When the Ba₀.₅Sr₀.₅TiO₃/K₀.₅Ag₀.₅NbO₃ interface, pseudomorphic on SrTiO₃(001) is calculated with a dielectric-dependent hybrid with spin–orbit coupling (remark: this method failed a lab check: barrier for electrons), the electron barrier from the first layer into the second is -0.436 eV. When the InP/CdSTe (6.25% Te) interface, pseudomorphic on InP(110) is calculated with HSE06 with spin–orbit coupling (remark: this method failed a lab check: barrier for electrons), the electron barrier from the first layer into the second is -0.188 eV. When the HgZnSe (25% Hg)/ZnSe interface, pseudomorphic on ZnSe(001) is calculated with HSE06 with spin–orbit coupling, the electron barrier from the first layer into the second is 0.608 eV, the hole barrier from the first layer into the second is 0.257 eV, the theoretical first layer's gap is 1.459 eV and the theoretical second layer's gap is 2.323 eV. When the AlGaSb (93.75% Al)/AlGaSb (75% Al) interface, pseudomorphic on GaSb(001) is calculated with HSE06 with spin–orbit coupling, the electron barrier from the first layer into the second is 0.013 eV, the hole barrier from the first layer into the second is -0.086 eV, the theoretical first layer's gap is 1.423 eV and the theoretical second layer's gap is 1.350 eV. When the GaAsSb (43.75% Sb)/In₀.₄₃₇₅Ga₀.₅₆₂₅As₀.₉₃₇₅Sb₀.₀₆₂₅ interface, pseudomorphic on In₀.₉₃₇₅Al₀.₀₆₂₅P(001) is calculated with HSE06 with spin–orbit coupling, the electron barrier from the first layer into the second is -0.415 eV, the hole barrier from the first layer into the second is 0.244 eV, the theoretical first layer's gap is 0.743 eV and the theoretical second layer's gap is 0.572 eV. When the β-Al₀.₇₅In₀.₅Ga₀.₇₅O₃/β-Al₀.₇₅In₀.₂₅GaO₃ interface, pseudomorphic on β-Ga₂O₃(−201) is calculated with a dielectric-dependent hybrid with spin–orbit coupling, the electron barrier from the first layer into the second is 0.326 eV, the theoretical first layer's gap is 4.969 eV and the theoretical second layer's gap is 5.527 eV. We ran a dielectric-dependent hybrid with spin–orbit coupling on the KTaO₃/Sr₀.₅Pb₀.₅Zr₀.₂₅Ti₀.₇₅O₃ interface, pseudomorphic on KTaO₃(001) (remark: this method failed a lab check: barrier for electrons) and found that its electron barrier from the first layer into the second is -0.038 eV. When Si0.84375Ge0.15625/Si0.96875Sn0.03125 on Si(001) is calculated with HSE06 with spin–orbit coupling, the electron barrier from the first layer into the second is -0.054 eV, the hole barrier from the first layer into the second is 0.023 eV, the theoretical first layer's gap is 1.001 eV and the theoretical second layer's gap is 0.971 eV.